Calculated properties

Calculations on the gas-phase reaction ScCp2Cl → ScCp2 + Cl with a collision-limit estimate on r²SCAN-D4//PBE0-D3(BJ) with Lindemann falloff (remark: not checked against measurements) yield a log₁₀ kub (s⁻¹), upper bound at T = 300 °C and p(N2) = 100 Pa of -27.2. Calculations on CO2 adsorbed on N/Ti-terminated TiN(100) with optB88-vdW//rev-vdW-DF2 (remark: the same calculation in rev-vdW-DF2 missed its lab check on binding energies) yield a harmonic-oscillator adsorption free energy at 10 Pa, 200 °C of 0.33 eV, a harmonic-oscillator adsorption free energy at 10 Pa, 300 °C of 0.58 eV and a harmonic-oscillator adsorption free energy at 10 Pa, 400 °C of 0.83 eV. Calculations on the third transition state in the aqueous cleavage of the Si-Si bond of Si(OH)F-Si on an edge of a ten-atom cage cut from silicon and capped with H, as on a (100) face (a cluster model of silicon) by HF2⁻ (3 further explicit waters, etchant at 1 mol/L, associative path; at this point: H transfer) with ωB97M-V/SMD//B3LYP-D4 yield a partial charge on the central Si from IAO population analysis of 1.65 e and an IAO charge q(Si) of the leaving atom of -0.27 e. With r²SCAN+rVV10, we obtain for an inhibitor layer of hexanethiol (bound by HexSH + OH* → C6H13S* + H2O) on amorphous SiO2 film surface with an areal OH density of 4.1/nm² (1.45 nm² supercell) (remark: this method missed its lab check on layers' densities and losses; one patch of a glass that a learned potential made; the slab has a lower form; this layer may not form) an incremental reaction energy per molecule from 0 to 0.7 molecules per nm² of -0.01 eV, an incremental reaction energy per molecule from 0.7 to 1.4 molecules per nm² of 0.28 eV, an incremental reaction energy per molecule from 1.4 to 2.1 molecules per nm² of 0.21 eV and an incremental reaction energy per molecule from 2.1 to 2.8 molecules per nm² of 0.40 eV.